Computed values

formula & symmetry & system & method & remark & conduction band minimum below the vacuum level [eV] & expt. \\
\hline
beta-YF3-type gadolinium fluoride (010) & - & 7.0 Å thick film & r2SCAN meta-GGA & - & 3.23 & - \\
AlIn$_2$ScN$_4$ (100) & I$\bar{4}$, tetragonal & 12.0 Å thick film & HSE06 hybrid DFT & - & 4.90 & - \\
B3NPAs & Cm & (010) surface, 8.9 Å film & optB88-vdW & - & 4.35 & - \\
InSr$_2$As$_2$ (100) & Cmc2$_1$, orthorhombic & 8.6 Å thick film & DFT (PBEsol) & - & 3.32 & - \\
Cu2HgSiSeTe3 & Cm & (010) surface, 8.5 Å film & HSEsol & doubtful: the cells may differ in a second way, such as a distortion that only some of them made, so their differences needn't come from the stated change & 4.17 & - \\
W$_2$S$_3$Se & Pc, monoclinic & 2D slab, 2 ML & rVV10 & doubtful & 3.76 & - \\
calcium zinc oxysulfide (CaZnOS) & P6$_3$mc, hexagonal & (11$\bar{2}$0) facet, 3.7 Å thick film & r2SCAN meta-GGA & - & 2.06 & - \\
AlB$_3$N$_4$ (11$\bar{2}$0) & R3m, rhombohedral & 4.0 Å thick film & HSE12 & - & 3.85 & - \\
cesium strontium chloride (CsSrCl$_3$) & P4/mbm, tetragonal & (100) facet, 3.9 Å thick film & DFT (PBEsol) & - & 2.08 & - \\
Ag$_2$ThNa$_2$Se$_4$ (001) & C2/m, monoclinic & 6.9 Å thick film & HSE06 hybrid DFT & - & 2.17 & - \\
Cu2O & Pn-3m & (311) surface, 6.4 Å film & vdW-DF2 & - & 4.68 & Cu2O (Pn-3m): electron affinity 3.1 eV (approximate value) \\
BaSiTe$_3$ (100) & P$\bar{1}$, triclinic & 22.6 Å thick film & HSE06 hybrid DFT & - & 3.27 & - \\